Q: What does r2SCAN+SOC give for orthorhombic Ti5Ru6Al (001) (space group Immm, orthorhombic) (12.9 Å film)?
A: The calculated band gap is 0.00 eV.

Q: What does DFT-LDA give for tetragonal FeCo4Al3 (110) (space group P4/mmm, tetragonal) (10.0 Å film)?
A: The calculated band gap is 0.00 eV.

Task: estimate the HSE06 hybrid DFT result for a (110) slab of NbPt2 (about 10 Å thick, with Ta for the outermost Nb).
Answer: calculated band gap 0.00 eV

Task: estimate the HSE06 hybrid DFT result for orthorhombic Ir3Rh3Pt2Al8 (space group Fmm2, orthorhombic).
Answer: calculated band gap 0.00 eV